With r²SCAN, we obtain for the Y–Zn exchange defect in YZn3P3 in P6_3/mmc, hexagonal (charge: 0) (remark: ends as another defect, in which an exchanged atom lies far from the site that it was given) an E_f (close antisite pair) of 2.06 eV.